## added fluorine atom in amorphous W4N, most stable position in a single cell, tungsten neighbors at 2.12, 2.17 and 2.28 Å
r²SCAN results
remark: a learned potential made the glass
vibrational frequency of F in the fixed host (lowest of three modes): 275 cm⁻¹
vibrational frequency of F in the fixed host (middle of three modes): 355 cm⁻¹
vibrational frequency of F in the fixed host (highest of three modes): 406 cm⁻¹